{"compound": "α-cristobalite SiO2(101) with 4.9 single silanols per nm²", "system": "band of the rock of CH3 bonded to N (mixed with the antisymmetric N-C stretch of CH3 bonded to N; bend of OH bonded to Si; the 3rd highest in wavenumber of 3 such; one mode per cell) at the reacting site before the step O-Mo(NMe2)3* → O-MoH(NMe2)2* + MeN=CH2 (earlier: Mo(NMe2)4 binds at O-H and loses NMe2 as HNMe2), 1.6 nm² cell", "method": "r2SCAN+rVV10", "contribution of the assigned motion to the band [%]": 35}